* ordered In₀.₅Al₀.₅N (R3m), -1.6% (101̄0) biaxial strain: evGW0@r²SCAN calculated smallest direct gap 2.015 eV; vs experiment: In0.5Al0.5N (alloy, wurtzite, P63mc): optical gap 2.56 eV (film, sputtered on sapphire, degenerate n-type 10^20-10^21 cm-3, Burstein-Moss shifted)
* KSeO2F (P21/m), +1.6% uniaxial strain along [100], other dimensions held: MN15 calculated smallest direct gap 7.218 eV
* alpha-copper indium diselenide, ε_[110] = +0.8%, uniaxial: r²SCAN0 calculated smallest direct gap 1.610 eV; vs experiment: unstrained CuInSe2 (I-42d): band gap 1.04 eV (298 K)
* KNa₂As (R3m), constrained to the KNa₂P lattice: HSE calculated smallest direct gap 0.496 eV
* SrCaAuSb (F4̄3m), ε_[100] = -0.75%, uniaxial: GW (G0W0@HSE06) calculated smallest direct gap 0.733 eV
* KAuS (Pnma): B3PW91 calculated smallest direct gap 3.533 eV
* ZnN₆ (P2₁/c), -1% (001) biaxial strain: HSE06+D3(BJ) calculated smallest direct gap 5.334 eV
* ordered Ge₀.₁₂₅Si₀.₈₇₅ (Cm), -2.4% (001) biaxial strain: HSE calculated smallest direct gap 1.508 eV, energy relative to the unstrained cell 15.19 meV/atom, mean in-plane stress, positive in tension -5.093 GPa
* BaMgNF (P4/nmm): r²SCAN calculated smallest direct gap 2.883 eV
* Ag₃Tl₂BiO₆ (C2/m), +0.8% (100) biaxial strain: vdW-DF-cx calculated smallest direct gap 1.361 eV
* Zn2SeTe (R3m), +1% biaxial strain in the (0001) plane: GGA-PBEsol calculated smallest direct gap 0.502 eV; vs experiment: unstrained ZnSe0.5Te0.5 (alloy, F-43m): band gap 2.12 eV
* ordered Mg₀.₅Zn₀.₅Se₀.₂₅Te₀.₇₅ (P4̄m2), strained +0.75% in shear between [100] and [001]: r²SCAN calculated smallest direct gap 2.192 eV